LaPuCl6 [#174] by r2SCAN+U => formation energy -2.6 eV per atom
TlOsH2Br8 [C2/m] by r2SCAN+rVV10 => electron mass (along b) 0.64 m_e, electron mass (at 7° from a) 3.8 m_e, electron mass (at 7° from the normal to the ab plane) 10 m_e
Ba2MoN3 [#2] by r²SCAN => elastic constant (C11) 105 GPa, elastic constant (C12) 54.9 GPa, elastic constant (C13) 49.2 GPa, elastic constant (C22) 139 GPa, elastic constant (C23) 58.1 GPa, elastic constant (C33) 148 GPa
Y2RhSi3 [#194] by r²SCAN => interband ε2 (3 eV) 14, interband ε2 (5 eV) 9.3
triclinic Mg2B2O5 by HSE => theoretical least direct gap 7.27 eV, theoretical band gap with spin-orbit coupling 7.17 eV
Li4SnIrO6 [#5] by HSE => theoretical band gap 1.7 eV
Na2ErYTe4 [P2/m] by r2SCAN+rVV10 => mean Bader charge (Na) 0.85 e, mean Bader charge (Er) 1.81 e, mean Bader charge (Y) 1.88 e, mean Bader charge (Te) -1.35 e
VRuRh2 [#123] by r²SCAN => interband ε2 (0.5 eV) 65, interband ε2 (0.75 eV) 50, interband ε2 (1 eV) 71, interband ε2 (1.25 eV) 73, interband ε2 (1.5 eV) 60, interband ε2 (2 eV) 63